DFT results

r²SCAN predicts that Sc₃As₂Se in #71 has a lowest principal value of ρ_e-ph at 300 K from the r2SCAN functional of 16.37 uOhm cm, a ratio of the largest to the smallest principal resistivity calculated with r2SCAN of 1.07, a ρ_ph(77 K) from Ziman's formula with r2SCAN of 1.80 uOhm cm, a phonon-limited temperature coefficient of resistivity α (r2SCAN, 300 K) of 0.383 % per K, a τ_Drude (300 K, r2SCAN) of 17.0 fs and a ħω_p (r²SCAN) of 4.13 eV.
r²SCAN gives Pd₅Se₂ in #15 a lowest principal value of ρ_e-ph at 300 K from the r2SCAN functional of 92.53 uOhm cm.
r²SCAN gives Ir₂ZrSi in #62 a lowest principal value of ρ_e-ph at 300 K from the r2SCAN functional of 68.36 uOhm cm, a ratio of the largest to the smallest principal resistivity calculated with r2SCAN of 1.39, a ρ_ph(77 K) from Ziman's formula with r2SCAN of 13.92 uOhm cm, a phonon-limited temperature coefficient of resistivity α (r2SCAN, 300 K) of 0.357 % per K, a τ_Drude (300 K, r2SCAN) of 8.1 fs and a ħω_p (r²SCAN) of 2.80 eV.
r²SCAN predicts that Nb₃Rh in #223 has a lowest principal value of ρ_e-ph at 300 K from the r2SCAN functional of 33.16 uOhm cm, a ratio of the largest to the smallest principal resistivity calculated with r2SCAN of 1.00, a ρ_ph(77 K) from Ziman's formula with r2SCAN of 4.89 uOhm cm, a phonon-limited temperature coefficient of resistivity α (r2SCAN, 300 K) of 0.364 % per K, a τ_Drude (300 K, r2SCAN) of 9.9 fs and a ħω_p (r²SCAN) of 3.87 eV.
r²SCAN predicts that Li₂PdH₂ in #139 has a lowest principal value of ρ_e-ph at 300 K from the r2SCAN functional of 7.35 uOhm cm, a ratio of the largest to the smallest principal resistivity calculated with r2SCAN of 18.38, a ρ_ph(77 K) from Ziman's formula with r2SCAN of 0.78 uOhm cm, a relative temperature coefficient of the electron-phonon resistivity, d(ln ρ)/dT, at 300 K of 0.560 % per K, a τ_Drude (300 K, r2SCAN) of 43.1 fs and a ħω_p (r²SCAN) of 3.25 eV.
r²SCAN gives CaPr₂Si₂ in #127 a lowest principal value of ρ_e-ph at 300 K from the r2SCAN functional of 58.02 uOhm cm, a ratio of the largest to the smallest principal resistivity calculated with r2SCAN of 1.81, a ρ_ph(77 K) from Ziman's formula with r2SCAN of 11.07 uOhm cm, a phonon-limited temperature coefficient of resistivity α (r2SCAN, 300 K) of 0.361 % per K, a τ_Drude (300 K, r2SCAN) of 16.2 fs and a ħω_p (r²SCAN) of 2.10 eV.
r²SCAN predicts that Cu₃GeSe₄ in #121 has a lowest principal value of ρ_e-ph at 300 K from the r2SCAN functional of 29.51 uOhm cm, a ratio of the largest to the smallest principal resistivity calculated with r2SCAN of 1.04, a ρ_ph(77 K) from Ziman's formula with r2SCAN of 5.21 uOhm cm, a phonon-limited temperature coefficient of resistivity α (r2SCAN, 300 K) of 0.358 % per K, a τ_Drude (300 K, r2SCAN) of 17.9 fs and a ħω_p (r²SCAN) of 3.02 eV.
r²SCAN predicts that Ca₂PtIn₈ in #123 has a lowest principal value of ρ_e-ph at 300 K from the r2SCAN functional of 18.55 uOhm cm.
r²SCAN gives SmRh in Pm-3m a lowest principal value of ρ_e-ph at 300 K from the r2SCAN functional of 14.73 uOhm cm.
r²SCAN gives GaTi₄N₃ in #194 a lowest principal value of ρ_e-ph at 300 K from the r2SCAN functional of 48.98 uOhm cm, a ratio of the largest to the smallest principal resistivity calculated with r2SCAN of 1.02, a ρ_ph(77 K) from Ziman's formula with r2SCAN of 3.31 uOhm cm, a phonon-limited temperature coefficient of resistivity α (r2SCAN, 300 K) of 0.453 % per K, a τ_Drude (300 K, r2SCAN) of 35.8 fs and a ħω_p (r²SCAN) of 1.66 eV.
r²SCAN gives BaLa₃Se₄ in #194 a lowest principal value of ρ_e-ph at 300 K from the r2SCAN functional of 36.27 uOhm cm.
r²SCAN predicts that Pd13Te3 in Fd-3m has a lowest principal value of ρ_e-ph at 300 K from the r2SCAN functional of 47.20 uOhm cm.
r²SCAN predicts that Sc3CO2 in Immm has a lowest principal value of ρ_e-ph at 300 K from the r2SCAN functional of 11.27 uOhm cm.
r²SCAN predicts that ScTi₂N₃ in #164 has a lowest principal value of ρ_e-ph at 300 K from the r2SCAN functional of 24.11 uOhm cm, a ratio of the largest to the smallest principal resistivity calculated with r2SCAN of 1.55, a ρ_ph(77 K) from Ziman's formula with r2SCAN of 2.06 uOhm cm, a phonon-limited temperature coefficient of resistivity α (r2SCAN, 300 K) of 0.448 % per K, a τ_Drude (300 K, r2SCAN) of 6.8 fs and a ħω_p (r²SCAN) of 5.12 eV.
r²SCAN predicts that Pd2AgAl in P4/mmm has a lowest principal value of ρ_e-ph at 300 K from the r2SCAN functional of 3.72 uOhm cm.
r²SCAN predicts that Ni₅GaS in #123 has a lowest principal value of ρ_e-ph at 300 K from the r2SCAN functional of 31.89 uOhm cm.
r²SCAN gives Pd7Se4 in P21212 a lowest principal value of ρ_e-ph at 300 K from the r2SCAN functional of 70.64 uOhm cm.
r²SCAN predicts that TlNb₆Se₈ in #147 has a lowest principal value of ρ_e-ph at 300 K from the r2SCAN functional of 92.05 uOhm cm.
r²SCAN predicts that YAgBi₂ in #129 has a lowest principal value of ρ_e-ph at 300 K from the r2SCAN functional of 17.17 uOhm cm.
r²SCAN gives α-MoSi2 in I4/mmm a lowest principal value of ρ_e-ph at 300 K from the r2SCAN functional of 11.62 uOhm cm, a ratio of the largest to the smallest principal resistivity calculated with r2SCAN of 1.44, a ρ_ph(77 K) from Ziman's formula with r2SCAN of 1.03 uOhm cm, a phonon-limited temperature coefficient of resistivity α (r2SCAN, 300 K) of 0.433 % per K, a τ_Drude (300 K, r2SCAN) of 63.0 fs and a ħω_p (r²SCAN) of 2.31 eV.
r²SCAN gives Tb₂PtAl₄Si₂ in #139 a lowest principal value of ρ_e-ph at 300 K from the r2SCAN functional of 20.25 uOhm cm.
r²SCAN predicts that LaY₃Se₄ in #166 has a lowest principal value of ρ_e-ph at 300 K from the r2SCAN functional of 33.11 uOhm cm.
r²SCAN gives Zr₂PbN in #194 a lowest principal value of ρ_e-ph at 300 K from the r2SCAN functional of 16.64 uOhm cm.
r²SCAN gives MgAl in #123 a lowest principal value of ρ_e-ph at 300 K from the r2SCAN functional of 4.47 uOhm cm, a ratio of the largest to the smallest principal resistivity calculated with r2SCAN of 1.13, a ρ_ph(77 K) from Ziman's formula with r2SCAN of 0.55 uOhm cm, a phonon-limited temperature coefficient of resistivity α (r2SCAN, 300 K) of 0.379 % per K, a τ_Drude (300 K, r2SCAN) of 11.7 fs and a ħω_p (r²SCAN) of 9.49 eV.